Calculated properties

Calculations on Fe₂Zn₃Ge [P6₃/mmc, hexagonal] with r²SCAN yield a density of states within about 0.4 eV of the Fermi level of 0.389 states/eV per atom, a spin polarisation near the Fermi level of -45.81 % and a largest spin moment on one atom of 2.980 μB.